Simulation summary

Li$_{2}$MnSiO$_{4}$ (space group Pmn2$_{1}$, no. 31) by PBEsol+DMFT -> largest lasting moment of a d shell in the paramagnet 4.841 μB, largest instantaneous moment of a d shell 4.857 μB
MnFeS3 (space group P21/m), (010) surface, 9.7 Å film by PBEsol+DMFT -> largest lasting moment of a d shell in the paramagnet 2.117 μB, largest instantaneous moment of a d shell 2.677 μB